At the DFT-r2SCAN level, ScTiO (P4/nmm) shows an a of 3.158 Å, a cell length c of 7.973 Å, a crystallographic density Dx of 4.545 g/cc and a nearest-neighbor distance averaged over all atoms of 2.201 Å.
According to DFT-PBEsol, LaRh2Pt3 (Cmmm) has an a of 5.292 Å, a cell parameter along the b axis of 9.289 Å, a cell length c of 4.322 Å, a crystallographic density Dx of 14.54 g/cc, a nearest-neighbor distance averaged over all atoms of 2.717 Å and a mean bond length at the La site for 18-fold coordination of 3.312 Å.